Simulation summary

Formula & Symmetry & Functional & Shear modulus (Hill average) [GPa] & Young's modulus (Hill average) [GPa] & Poisson's ratio (Hill average) & Longitudinal speed of sound in a polycrystal [km/s] & Transverse speed of sound in a polycrystal [km/s] & Elastic Debye temperature [K] \\
\hline
ordered Ba0.5Sr0.25Ca0.25Te & P2/m, No. 10 & PET-MAD-S 1.6+D3(BJ) (machine-learned potential) & 20.74 & 52.06 & 0.255 & 3.575 & 2.050 & 201.0 \\